r2SCAN+rVV10 gives interstitial Al (Al_i) in rhombohedral MoS2 (remark: the spin is unsure; a lower state may be missing) a no. of unpaired electrons for defect charge +3 of 0.0, a no. of unpaired electrons for defect charge +2 of 1, a no. of unpaired electrons for defect charge +1 of 0.0 and an on-site magnetic moment of Al in the +2 charge state, integrated over the PAW sphere of 0.10 μ_B.
DFT-r2SCAN predicts that interstitial P (P_i) in 3C-CSi (remark: the spin is unsure; a lower state may be missing) has a no. of unpaired electrons for defect charge +2 of 1, a no. of unpaired electrons for defect charge 0 of 1, an on-site magnetic moment of P in the +2 charge state, integrated over the PAW sphere of -0.01 μ_B and an on-site magnetic moment of P in the 0 charge state, integrated over the PAW sphere of 0.00 μ_B.
r2SCAN+rVV10 predicts that Hf substituting for W (Hf_W) in 2H-Se2W (remark: the spin is unsure) has a no. of unpaired electrons for defect charge -1 of 1, a no. of unpaired electrons for defect charge -2 of 0.0 and an on-site magnetic moment of Hf in the -1 charge state, integrated over the PAW sphere of 0.09 μ_B.
DFT-r2SCAN gives interstitial Ru (Ru_i) in quartz-type GeO2 (remark: the spin is unsure; a lower state may be missing) a no. of unpaired electrons for defect charge +5 of 3, a no. of unpaired electrons for defect charge +2 of 0.0, a no. of unpaired electrons for defect charge +1 of 1, a no. of unpaired electrons for defect charge 0 of 0.0, an on-site magnetic moment of Ru in the +5 charge state, integrated over the PAW sphere of 1.95 μ_B and an on-site magnetic moment of Ru in the +1 charge state, integrated over the PAW sphere of 0.89 μ_B.
DFT-r2SCAN predicts that interstitial Ru (Ru_i) in fluorite CaF2 (remark: the spin is unsure; a lower state may be missing) has a no. of unpaired electrons for defect charge +4 of 0.0, a no. of unpaired electrons for defect charge +3 of 1, a no. of unpaired electrons for defect charge +2 of 2, a no. of unpaired electrons for defect charge +1 of 3, a no. of unpaired electrons for defect charge 0 of 2 and a no. of unpaired electrons for defect charge -2 of 0.0.
r2SCAN+rVV10 predicts that interstitial C (C_i) in wurtzite CdSe (remark: the spin is unsure; a lower state may be missing) has a no. of unpaired electrons for defect charge +3 of 1, a no. of unpaired electrons for defect charge +2 of 0.0, a no. of unpaired electrons for defect charge +1 of 1, a no. of unpaired electrons for defect charge 0 of 2, an on-site magnetic moment of C in the +3 charge state, integrated over the PAW sphere of 0.41 μ_B and an on-site magnetic moment of C in the +1 charge state, integrated over the PAW sphere of 0.22 μ_B.
DFT-r2SCAN predicts that interstitial B (B_i) in O3W (P2_1/c, monoclinic) (remark: the spin is unsure; a lower state may be missing) has a no. of unpaired electrons for defect charge +3 of 0.0 and a no. of unpaired electrons for defect charge +2 of 1.
DFT-r2SCAN gives interstitial B (B_i) in CN4Si2 (Aea2, orthorhombic) (remark: the spin is unsure; a lower state may be missing) a no. of unpaired electrons for defect charge +3 of 0.0, a no. of unpaired electrons for defect charge +1 of 0.0, a no. of unpaired electrons for defect charge 0 of 1, a no. of unpaired electrons for defect charge -1 of 0.0, a no. of unpaired electrons for defect charge -2 of 1 and a no. of unpaired electrons for defect charge -3 of 0.0.
DFT-r2SCAN predicts that Cu on Al's site in YAl3N4 (Cm) (an ordered alloy, on the 2a site with 4 N neighbours at a mean 1.96 Å) (remark: the spin is unsure) has a no. of unpaired electrons for defect charge +4 of 0.0, a no. of unpaired electrons for defect charge +3 of 1, a no. of unpaired electrons for defect charge -1 of 1, a no. of unpaired electrons for defect charge -2 of 0.0, an on-site magnetic moment of Cu in the +3 charge state, integrated over the PAW sphere of 0.16 μ_B and an on-site magnetic moment of Cu in the -1 charge state, integrated over the PAW sphere of 0.43 μ_B.
DFT-r2SCAN gives interstitial As (As_i) in ordered Hf0.5Zr0.5O2 (Cmmm, orthorhombic) (remark: the spin is unsure; a lower state may be missing; the guest may have taken a host atom's site) a no. of unpaired electrons for defect charge +3 of 0.0.
r2SCAN+rVV10 gives Cr substituting for B (Cr_B) in h-BN (P6_3/mmc, hexagonal) a no. of unpaired electrons for defect charge +1 of 2, a no. of unpaired electrons for defect charge 0 of 3, an on-site magnetic moment of Cr in the +1 charge state, integrated over the PAW sphere of 1.80 μ_B and an on-site magnetic moment of Cr in the 0 charge state, integrated over the PAW sphere of 2.57 μ_B.
DFT-r2SCAN predicts that interstitial Mo (Mo_i) in hexagonal GaN (remark: the spin is unsure; a lower state may be missing) has a no. of unpaired electrons for defect charge +4 of 0.0, a no. of unpaired electrons for defect charge +3 of 3, a no. of unpaired electrons for defect charge +2 of 2, a no. of unpaired electrons for defect charge +1 of 1, an on-site magnetic moment of Mo in the +3 charge state, integrated over the PAW sphere of 2.17 μ_B and an on-site magnetic moment of Mo in the +2 charge state, integrated over the PAW sphere of 1.50 μ_B.
r2SCAN+rVV10 predicts that Sb on Te's site in ZnTe (F-43m) has a no. of unpaired electrons for defect charge 0 of 1 and a no. of unpaired electrons for defect charge -1 of 0.0.
DFT-r2SCAN gives Zr substituting for Hf (Zr_Hf) in zircon-type HfO4Si a no. of unpaired electrons for defect charge 0 of 0.0, a no. of unpaired electrons for defect charge -1 of 1 and an on-site magnetic moment of Zr in the -1 charge state, integrated over the PAW sphere of 0.65 μ_B.
DFT-r2SCAN gives H on O's site in monoclinic HfO2 (P21/c) (on the 4e site with 3 Hf + 1 O neighbours at a mean 2.19 Å) a no. of unpaired electrons for defect charge +1 of 0.0, a no. of unpaired electrons for defect charge 0 of 1 and a no. of unpaired electrons for defect charge -1 of 0.0.
r2SCAN+rVV10 predicts that Cl substituting for Te (Cl_Te) in 2H-MoTe2 has a no. of unpaired electrons for defect charge +1 of 0.0 and a no. of unpaired electrons for defect charge 0 of 1.
DFT-r2SCAN predicts that Cl on As's site in CuAu-ordered GaAlAs2 (P-4m2) (an ordered alloy) has a no. of unpaired electrons for defect charge +2 of 0.0, a no. of unpaired electrons for defect charge 0 of 0.0, a no. of unpaired electrons for defect charge -1 of 1 and an on-site magnetic moment of Cl in the -1 charge state, integrated over the PAW sphere of 0.01 μ_B.
DFT-r2SCAN predicts that interstitial Mn (Mn_i) in monoclinic O2Zr (P2_1/c, monoclinic) (remark: a lower state may be missing) has a no. of unpaired electrons for defect charge +4 of 3, a no. of unpaired electrons for defect charge +3 of 4, a no. of unpaired electrons for defect charge +2 of 3, a no. of unpaired electrons for defect charge -1 of 2, a no. of unpaired electrons for defect charge -2 of 1 and an on-site magnetic moment of Mn in the +4 charge state, integrated over the PAW sphere of 2.66 μ_B.
DFT-r2SCAN predicts that interstitial B (B_i) in wurtzite AlN (P6_3mc, hexagonal) (remark: the spin is unsure; a lower state may be missing) has a no. of unpaired electrons for defect charge -3 of 0.0, an on-site magnetic moment of B in the +2 charge state, integrated over the PAW sphere of 0.32 μ_B, an on-site magnetic moment of B in the 0 charge state, integrated over the PAW sphere of 0.25 μ_B, an on-site magnetic moment of B in the -1 charge state, integrated over the PAW sphere of 0.41 μ_B and an on-site magnetic moment of B in the -2 charge state, integrated over the PAW sphere of 0.18 μ_B.
DFT-r2SCAN predicts that interstitial Ta (Ta_i) in ceria (CeO2) (Fm-3m, cubic) (remark: the spin is unsure; a lower state may be missing) has a no. of unpaired electrons for defect charge +5 of 0.0 and a no. of unpaired electrons for defect charge +3 of 2.
DFT-r2SCAN gives interstitial F (F_i) in beta-Ga2O3 (C2/m, monoclinic) (remark: the spin is unsure; a lower state may be missing) a no. of unpaired electrons for defect charge -1 of 0.0.
DFT-r2SCAN gives a substitutional Cu dopant (Cu_Ge) in diamond-cubic Ge (Fd-3m, cubic) (remark: the spin is unsure) a no. of unpaired electrons for defect charge -1 of 0.0, a no. of unpaired electrons for defect charge -2 of 1, a no. of unpaired electrons for defect charge -3 of 0.0 and an on-site magnetic moment of Cu in the -2 charge state, integrated over the PAW sphere of 0.12 μ_B.
DFT-r2SCAN predicts that interstitial Ag (Ag_i) in zincblende AlAs (F-43m, cubic) (remark: a lower state may be missing; the spin is unsure) has a no. of unpaired electrons for defect charge +1 of 0.0, a no. of unpaired electrons for defect charge 0 of 1 and an on-site magnetic moment of Ag in the 0 charge state, integrated over the PAW sphere of 0.15 μ_B.
DFT-r2SCAN predicts that interstitial Cr (Cr_i) in cuprite Cu2O (remark: a lower state may be missing; the guest may have taken a host atom's site) has a no. of unpaired electrons for defect charge +2 of 4, a no. of unpaired electrons for defect charge +1 of 5, an on-site magnetic moment of Cr in the +2 charge state, integrated over the PAW sphere of 3.30 μ_B and an on-site magnetic moment of Cr in the +1 charge state, integrated over the PAW sphere of 3.35 μ_B.
DFT-r2SCAN predicts that interstitial Zn (Zn_i) in cubic AlP (remark: a lower state may be missing) has a no. of unpaired electrons for defect charge +2 of 0.0, a no. of unpaired electrons for defect charge +1 of 1 and a no. of unpaired electrons for defect charge 0 of 0.0.
DFT-r2SCAN predicts that a substitutional In dopant (In_Si) in c-Si has a no. of unpaired electrons for defect charge 0 of 1, a no. of unpaired electrons for defect charge -1 of 0.0 and an on-site magnetic moment of In in the 0 charge state, integrated over the PAW sphere of 0.08 μ_B.
DFT-r2SCAN gives Pd on Ga's site in zinc-blende GaAs (F-43m) (remark: the spin is unsure) a no. of unpaired electrons for defect charge -2 of 1 and an on-site magnetic moment of Pd in the -2 charge state, integrated over the PAW sphere of 0.34 μ_B.
DFT-r2SCAN predicts that Sn substituting for Te (Sn_Te) in α-O2Te (P4_12_12, tetragonal) has a no. of unpaired electrons for defect charge 0 of 0.0, a no. of unpaired electrons for defect charge -1 of 1, a no. of unpaired electrons for defect charge -2 of 0.0 and an on-site magnetic moment of Sn in the -1 charge state, integrated over the PAW sphere of 0.40 μ_B.
DFT-r2SCAN gives interstitial P (P_i) in ordered Sc0.125Al0.875N (Cm, monoclinic) (an ordered alloy) (remark: the spin is unsure; a lower state may be missing; the guest may have taken a host atom's site) a no. of unpaired electrons for defect charge +5 of 0.0 and a no. of unpaired electrons for defect charge -3 of 0.0.
DFT-r2SCAN predicts that Cr on Ti's site in cubic SrTiO3 (Pm-3m) has a no. of unpaired electrons for defect charge +2 of 0.0, a no. of unpaired electrons for defect charge +1 of 1, a no. of unpaired electrons for defect charge 0 of 2, a no. of unpaired electrons for defect charge -1 of 3, an on-site magnetic moment of Cr in the +1 charge state, integrated over the PAW sphere of 1.02 μ_B and an on-site magnetic moment of Cr in the 0 charge state, integrated over the PAW sphere of 1.80 μ_B.
DFT-r2SCAN predicts that Zn on Ti's site in tetragonal BaTiO3 (P4mm) (remark: the perfect host is probably unstable at 0 K) has a no. of unpaired electrons for defect charge 0 of 0.0, a no. of unpaired electrons for defect charge -1 of 1 and a no. of unpaired electrons for defect charge -2 of 0.0.
DFT-r2SCAN gives interstitial W (W_i) in O6Pb2TiZr (R3m, rhombohedral) (remark: the spin is unsure; a lower state may be missing) a no. of unpaired electrons for defect charge +6 of 0.0, a no. of unpaired electrons for defect charge +2 of 4, a no. of unpaired electrons for defect charge +1 of 3, a no. of unpaired electrons for defect charge 0 of 2, a no. of unpaired electrons for defect charge -1 of 1 and a no. of unpaired electrons for defect charge -2 of 0.0.